Calculated properties

## an N dangling bond (backed by two Si) with added F near the interface of Si3N4 on the polar faces of Al0.25Ga0.75N, 4.6 Å into the amorphous Si3N4 from interface 2, the N face, (000-1), of Al0.25Ga0.75N against Si3N4
r²SCAN results
remark: one site in one model; the site was built around H, so may be tight; a lower structure may be missing; the passivant doesn't stay bonded at the defect; the defect moves or rebonds away from this site; not checked against measurements
binding energy (positive if bound) relative to interstitial F 4.7 Å into the amorphous Si3N4 (Fermi level at mid-gap of Al0.25Ga0.75N): -0.94 eV
binding energy (positive if bound) relative to interstitial F 4.7 Å into the amorphous Si3N4 (Fermi level at the CBM of Al0.25Ga0.75N): -1.89 eV